Simulation summary

| Formula | Space group | Functional | Net magnetic moment [μB/atom] |
|---|---|---|---|
| Cs2MnFeC6N6 | Fm-3m, no. 225 | PBEsol+SOC | 0.3 |